DFT results

WC gives V(Pd)⁰ in palladinite (PdO) (32 atoms per supercell) a theoretical gap between filled and empty levels of 0.000 eV.